Computed values

Compound & System & Theory & Remark & Result \\
\hline
beta-Po & - & optB88-vdW & - & density of states within about 0.4 eV of the Fermi energy 0.601 states/eV per atom \\
Mo₃W₂S₉Se & neutral sulfur-site vacancy (site 6 of 9) in a sheet, 30-atom supercell & HSE06 & doubtful & E_vac − E_VBM 6.03 eV \\